DFT results

HSE06 ΔSCF on r2SCAN geometries gives an O atom (neighbours Ga at 1.98 Å (which has 4 O), In at 2.15 Å (5 O), In at 2.22 Å (5 O), In at 2.27 Å (5 O); 2.7 Å from the defect) at an O vacancy (charge 0; the missing O was bonded to 4 In; nearest metals In at 1.5 Å, In at 2.2 Å, In at 2.2 Å, In at 2.5 Å and In at 3.7 Å) in amorphous In-Ga mixed oxide with a molar In-to-Ga ratio of 3:1 (remark: not checked against measurements; a learned potential made the glass) a ΔBE(O 1s) relative to the O mean in the defect-free film of 0.48 eV.
r2SCAN ΔSCF on HSE06 geometries gives an O atom (bonded to 1 In at 2.00 Å, 1 Hf at 2.00 Å and 1 Zn at 2.04 Å; bonded to the added In; 1.2 Å into the amorphous HfO2 from the interface) at In on Hf's site (charge -1; 0.6 Å into the amorphous HfO2 from the interface) in a stack of amorphous HfO2/amorphous InGaZn4O7 heterostructure (remark: atoms' shifts narrowly missed their lab check; one small model of the interface) a ΔEB(O 1s) referenced to the average line position inside the a-HfO2 layer without the defect of -0.79 eV.
r2SCAN ΔSCF on r2SCAN+rVV10 geometries gives an O atom (in HORu; bonded to H and Ru; accepting an H bond from O) of the adsorbed product of the step O-Ru(C5H5)* + H2O + H2O → O-Ru(OH)* + CpH + H2O (earlier: RuCp2 binds at O-H and loses Cp as CpH) on SiO2(101) (α-cristobalite, single SiOH: 4.9 nm⁻²) (coverage 0.61 per nm²) (remark: not checked against measurements; the product may have lower forms) an O 1s XPS peak shift in binding energy, referenced to O with 2 bonded H neighbours in H2O vapour of -2.92 eV, an initial-state contribution to the O 1s core-level shift relative to O bonded to 2 H in gas-phase H2O of -0.02 eV and a final-state relaxation contribution to the O 1s chemical shift from oxygen bonded to 2 hydrogen atoms in the free H2O molecule of -2.90 eV.
HSE06 ΔSCF on r2SCAN geometries gives the complex formed by a substitutional hafnium impurity at the aluminum site and a substitutional gallium impurity at the aluminum site (HfAl–GaAl) in α-Al2O3 (charge +1, atom: O with 2 Al at 1.87 to 1.88 Å, 1 Ga at 2.11 Å and 1 Hf at 2.11 Å, 2.1 Å from the defect) (remark: such values missed their lab check) a ΔBE(O 1s) vs. defect-free bulk of 0.39 eV.
PBEsol ΔSCF on r2SCAN+rVV10 geometries gives an O atom (in C3H9O3Ti; bonded to C and Ti, and to Ti of the surface) of the adsorbed product of the step O-H* + Ti(OMe)4 → O-Ti(OMe)3* + MeOH on hydroxylated anatase TiO2(001) surface (4.7 terminal OH/nm²) (coverage 0.78 per nm²) (remark: not checked against measurements; the real surface's full reconstruction is left out; the product may have lower forms) a core-level O 1s binding-energy shift (relative to O bonded to C and Ti in gaseous Ti(OMe)4) of 0.25 eV.
HSE06 ΔSCF on r2SCAN geometries predicts that an O atom (neighbours Zn at 1.92 Å (which has 4 O), In at 2.05 Å (5 O), In at 2.07 Å (6 O); 3.07 Å from the defect) at interstitial H (charge -1; as H on metal; nearest metals In at 1.8 Å, In at 2.0 Å, Zn at 2.9 Å, Zn at 3.1 Å and In at 3.4 Å) in amorphous In-Zn mixed oxide with a molar In-to-Zn ratio of 2:1 (remark: not checked against measurements; a learned potential made the glass; usually not the lowest form at this charge; without the cell's charged background, about 0.2 eV higher per unit of positive charge) has a ΔBE(O 1s) relative to the O mean in the defect-free film of -0.57 eV.
HSE06 ΔSCF on r2SCAN+rVV10 geometries gives an O atom (in a molecule with no bond to the surface; bonded to C and Hf; O-C 1.42 Å, O-Hf 1.91 Å) of intact adsorbed Hf(OtBu)4 on β-Si3N4(0001) with 6.0 NH2 and 6.0 NH per nm² (coverage 0.67 per nm²) (remark: not checked against measurements) a core-level O 1s binding-energy shift (relative to O bonded to C and Hf in gaseous Hf(OtBu)4) of -0.11 eV.
HSE06 ΔSCF gives an O atom (bonded to 1 H at 0.96 Å and 2 In at 2.10 to 2.19 Å; bonded to the added H; 4.0 Å into the amorphous InGaZnO4 from the interface) at an O vacancy with added 2 H (charge +4; 6.0 Å into the amorphous InGaZnO4 from the interface) in a stack of amorphous SiO2 on amorphous InGaZnO4 (remark: atoms' shifts narrowly missed their lab check; one small model of the interface; includes a wider rearrangement of the stack; an unsure alignment; the passivant doesn't stay bonded at the defect) an O 1s core-level shift relative to the same atom in the defect-free structure of 2.15 eV.
r2SCAN ΔSCF gives Ge on Y's site next to Ge on Y's site in cubic Y2O3 (space group Ia-3) (charge +2, on the Y site with 6 O at 2.25 to 2.33 Å, atom: O with 1 Ge at 1.82 Å and 3 Y at 2.44 to 2.58 Å, 1.8 Å from the defect) (remark: such values missed their lab check) a ΔBE(O 1s) vs. defect-free bulk of 1.49 eV, an initial-state term of ΔEB(O 1s) (defective minus perfect crystal) of 1.49 eV and a core-hole screening component of the oxygen 1s XPS chemical shift vs. the defect-free crystal of 0.00 eV.
LAK ΔSCF on r2SCAN geometries predicts that an O atom (bonded to 2 Si at 1.57 to 1.59 Å with an angle of 154°; 2.5 Å from the defect's centre; 3.4 Å into the amorphous SiO2 from the electrode's outer plane) at interstitial O (1.8 Å into the amorphous SiO2 from the electrode's outer plane) in a stack of amorphous SiO2 film with TiN(001) top and bottom electrodes and 1.7 × 10¹⁴ cm⁻² of extra oxygen (remark: atoms' shifts narrowly missed their lab check; one small model of the interface) has an O 1s core-level shift relative to the same atom in the defect-free structure of -0.03 eV.
HSE06 ΔSCF on r2SCAN geometries predicts that an O atom (of a hydroxyl; neighbours Ga at 2.21 Å (which has 5 O), In at 2.22 Å (5 O), In at 2.32 Å (5 O); H at 0.979 Å; 0.98 Å from the defect) at an O vacancy holding two H (charge +2; as one H on metal and a hydroxyl; the missing O was bonded to 3 In; nearest metals In at 2.1 Å, In at 2.1 Å, In at 2.2 Å, In at 3.0 Å and In at 3.5 Å) in amorphous indium gallium zinc oxide with an atomic ratio of In:Ga:Zn = 4:1:1 (remark: a learned potential made the glass; the structure isn't a minimum in HSE06; without the cell's charged background, about 0.2 eV higher per unit of positive charge) has a ΔBE(O 1s) relative to the O mean in the defect-free film of 2.05 eV.
r2SCAN ΔSCF predicts that an O atom (neighbours Zn at 2.07 Å (which has 3 O), Zn at 2.07 Å (4 O), Zn at 2.11 Å (5 O), Zn at 2.13 Å (5 O), Zn at 2.32 Å (5 O); 2.67 Å from the defect) at an O vacancy (charge 0; the missing O was bonded to 4 Zn; nearest metals Zn at 1.4 Å, Zn at 1.6 Å, Zn at 1.7 Å, Zn at 2.3 Å and Zn at 3.1 Å) in amorphous In-Zn mixed oxide with a molar In-to-Zn ratio of 1:2 (remark: not checked against measurements; a learned potential made the glass) has a ΔBE(O 1s) relative to the O mean in the defect-free film of -0.18 eV.